Computed values

The (110) surface of Hf2FePtSb2 (I-42d) (10.9 Å film) was studied in vdW-DF-cx, where its work function Φ equals 3.90 eV.

The point defect $\mathrm{Nb_{Ti}}$ in GeTaTi (#157) (on 1 of 9 sublattice sites) was studied in HSE06 hybrid DFT, where its mean density of states in a window of roughly ±0.4 eV centred on E$_{F}$ equals 0.594 states/eV per atom.

The (110) surface of Sc4ZrNi5 (P4/mmm) (6.6 Å film) was studied in DFT (PBEsol), where its γ$_{surf}$ equals 1.51 J/m².

The point defect $\mathrm{Rh_{i}}$[0] in IrPtRhY$_{3}$Zn$_{3}$ (#143) (27-site supercell) was studied in DFT-LDA, where its mean density of states in a window of roughly ±0.4 eV centred on E$_{F}$ equals 0.512 states/eV per atom.

Within HISS, a sheet of GaSF (P3m1) (2 layers) (remark: doubtful) is found to have an E$_{vac}$ − E$_{CBM}$ of 2.85 eV.

Within MACE-MPA-0 (machine-learned potential), a neutral missing Pt atom (V_Pt) in CoPtNiSi6 (P3m1) (36-atom supercell, referenced to the pure elements) is found to have an E$_{f}$ of 2.61 eV.

Within SOGGA11, the point defect $\mathrm{Ni_{Al}}$ (site 1 of 2) in AgAl$_{4}$ (#87) (on 1 of 32 sublattice sites) is found to have a mean density of states in a window of roughly ±0.4 eV centred on E$_{F}$ of 0.353 states/eV per atom.

Within DFT (PBEsol), CuHfPdTi (#99) is found to have a B$_{0}$ of 152 GPa.

Within LDA+SOC, the (100) surface of Cd4FeOSe4 (I-4) (4.5 Å film) is found to have a work function Φ of 5.40 eV.

The point defect $\mathrm{Ge_{Ga}}$ (site 5 of 7) in AlGa$_{7}$Se$_{4}$Te$_{4}$ (#156) (on 1 of 21 sublattice sites) was studied in CAM-B3LYP (remark: doubtful), where its net spin magnetic moment per cell equals 1 μB.

Within r2SCAN meta-GGA, the point defect $\mathrm{v_{Sb}}$[0] (next to 4 In) in BIn$_{4}$Sb$_{5}$ (#8) (30-site supercell) is found to have a mean density of states in a window of roughly ±0.4 eV centred on E$_{F}$ of 0.170 states/eV per atom.

Within r2SCAN meta-GGA, Al$_{2}$Ni$_{2}$Y (#139) is found to have a V/N of 16.1 Å^3/atom.

InKO$_{2}$ (#194) was studied in r2SCAN meta-GGA, where its electron band mass equals 0.33 m₀.

The point defect $\mathrm{Ir_{La}}$[0] (4-fold site) in AuIrLa$_{3}$ (#63) (30-site supercell) was studied in r2SCAN meta-GGA, where its mean density of states in a window of roughly ±0.4 eV centred on E$_{F}$ equals 0.820 states/eV per atom.

Within HISS, the (110) surface of LaZnSi (I41md) (4.5 Å film) (remark: doubtful: it includes the strain energy of another functional's geometry) is found to have a γ$_{surf}$ of 1.20 J/m².

CoPtZn2 (P4/mmm) was studied in r2SCAN meta-GGA, where its mean density of states in a window of roughly ±0.4 eV centred on E$_{F}$ equals 0.293 states/eV per atom, its spin polarization around the Fermi energy equals -16.45 % and its largest local magnetic moment (spin contribution) equals 1.690 μB.